Calculated properties

## CoNiGeSi (P2₁)
WC results
DOS within ~0.2 eV of EF: 0.474 states/eV per atom

## MnFeCo₂(010) (Immm), 6.1 Å thin film
DFT (PBEsol) results
DOS within ~0.2 eV of EF: 1.043 states/eV per atom
spin polarization near the Fermi level: -51.06 %
max. atomic spin moment ms: 3.502 μB

## ZnSnCTe(112̄0) (R3m), 5.7 Å thin film
DFT (PBEsol) results
DOS within ~0.2 eV of EF: 0.356 states/eV per atom

## Ta₂WSi₆(001) (C222), 13.0 Å thin film
DFT (PBEsol) results
DOS within ~0.2 eV of EF: 0.597 states/eV per atom

## Nb₂WMo₂(0001) (R3̄m), 9.2 Å thin film
optB86b-vdW results
DOS within ~0.2 eV of EF: 0.891 states/eV per atom

## orthorhombic iron tetraboride(010), 5.3 Å thin film
DFT-LDA results
DOS within ~0.2 eV of EF: 0.490 states/eV per atom

## Co2P (Pnma), (001) surface, 6.5 Å film
DFT (PBEsol) results
DOS within ~0.2 eV of EF: 1.338 states/eV per atom

## LaCo2Ge2 (I4/mmm), (100) surface, 6.0 Å film
DFT (PBEsol) results
DOS within ~0.2 eV of EF: 0.942 states/eV per atom

## awaruite (Ni₃Fe), (111) surface plane, 8.2 Å thin film
vdW-DF-C09 results
DOS within ~0.2 eV of EF: 0.868 states/eV per atom
spin polarization near the Fermi level: -67.70 %
max. atomic spin moment ms: 2.902 μB

## yttrium, (0001) thin film, ~11 Å thick, outermost Y replaced by La
DFT (PBEsol) results
DOS within ~0.2 eV of EF: 1.888 states/eV per atom

## CuSn₄(110) (Ccce), 5.6 Å thin film
DFT (PBEsol) results
DOS within ~0.2 eV of EF: 0.408 states/eV per atom

## NiCu₅(010) (C2/m), 3.8 Å thin film
DFT (r2SCAN) results
DOS within ~0.2 eV of EF: 0.524 states/eV per atom

## HfSnS₂Se₂ (P2/m), two-dimensional (2D) nanosheet, 1 monolayer
DFT-LDA results
remark: doubtful
DOS within ~0.2 eV of EF: 0.173 states/eV per atom

## Ge₂Al₂S₅ (P3̄m1), two-dimensional (2D) nanosheet, 2 monolayers
rev-vdW-DF2 results
remark: doubtful
DOS within ~0.2 eV of EF: 0.030 states/eV per atom

## CoNiCu (C2/m), (100) surface, 6.1 Å film
DFT-LDA results
DOS within ~0.2 eV of EF: 1.545 states/eV per atom
spin polarization near the Fermi level: -76.90 %
max. atomic spin moment ms: 1.651 μB

## TiGeSb(100) (P4/nmm), 7.4 Å thin film
DFT (PBEsol) results
DOS within ~0.2 eV of EF: 0.751 states/eV per atom

## WMoN₂(101̄0) (P3̄m1), 4.9 Å thin film
DFT-LDA results
remark: doubtful
DOS within ~0.2 eV of EF: 0.441 states/eV per atom

## Mo4SSeTe6 (Pm), sheet, 1 layer
PBE+D3(BJ) results
DOS within ~0.2 eV of EF: 0.326 states/eV per atom

## ScTaRu2Si2 (Pmn21), (100) surface, 6.0 Å film
DFT (PBE) results
DOS within ~0.2 eV of EF: 0.698 states/eV per atom

## chromium, (111) thin film, ~7 Å thick
DFT-LDA results
DOS within ~0.2 eV of EF: 0.957 states/eV per atom

## rock-salt hafnium nitride(001), 4.5 Å thin film
DFT (PBEsol) results
DOS within ~0.2 eV of EF: 0.469 states/eV per atom

## D023 ZrAl3 (I4/mmm), (100) surface, 8.0 Å film
DFT (r2SCAN) results
DOS within ~0.2 eV of EF: 0.460 states/eV per atom

## ZrTiSi2, (100) film, about 10 Å thick (on the ordered crystal's own axes)
DFT (PBE) results
DOS within ~0.2 eV of EF: 0.575 states/eV per atom

## MnFeNi (P3m1)
DFT-LDA results
DOS within ~0.2 eV of EF: 1.268 states/eV per atom
Fermi velocity averaged over the Fermi surface: 2.831 10⁵ m/s

## V₂MnCo(110) (P4/mmm), 6.1 Å thin film
vdW-DF-cx results
DOS within ~0.2 eV of EF: 0.849 states/eV per atom
spin polarization near the Fermi level: 18.28 %
max. atomic spin moment ms: 0.486 μB

## HgLi₃(110) (Fm3̄m), 4.6 Å thin film
DFT (PBE) results
DOS within ~0.2 eV of EF: 0.554 states/eV per atom

## TaNbAsP (Imm2), (010) surface, 6.8 Å film
DFT (PBEsol) results
DOS within ~0.2 eV of EF: 0.620 states/eV per atom

## beta-gold monoselenide(010), 3.7 Å thin film
DFT (PBE) results
DOS within ~0.2 eV of EF: 0.227 states/eV per atom

## nisbite (nickel diantimonide), (001) surface plane, 9.7 Å thin film
DFT (PBE) results
DOS within ~0.2 eV of EF: 0.544 states/eV per atom

## RuIr(112̄0) (P6̄m2), 5.4 Å thin film
DFT-LDA results
DOS within ~0.2 eV of EF: 1.587 states/eV per atom

## CaAg (Cmcm), (100) surface, 4.1 Å film
DFT (PBE) results
remark: doubtful
DOS within ~0.2 eV of EF: 0.364 states/eV per atom

## AgCuAl2 (R3m)
DFT (PBEsol) results
DOS within ~0.2 eV of EF: 0.295 states/eV per atom
Fermi velocity averaged over the Fermi surface: 8.143 10⁵ m/s